{"compound": "CuAu-ordered GaAlAs2", "space_group": "P-4m2", "system": "Cd on Ga's site, an ordered alloy, with the pure elements as reservoirs", "method": "r2SCAN with HSE06 band edges", "remark": "not checked against measurements", "formation energy for EF in the middle of the band gap [eV]": 0.79, "q minimizing the formation energy E_f(q) at EF = Eg/2 above the VBM [e]": -1}
{"compound": "β-Si3N4", "space_group": "P63/m", "system": "C on Si's site next to Mg on Si's site, charge 0, C1 symmetry, local vibrational mode: the 2nd highest of 4 found about its light atoms", "method": "r²SCAN", "remark": "further local modes may be missing", "vibrational frequency in the harmonic approximation [cm-1]": 1208, "ω_harm (¹²C → ¹³C at the defect's C) [cm-1]": 1186, "ν̃_harm (¹⁴N → ¹⁵N at an N 1.40 Å from the defect C) [cm-1]": 1202}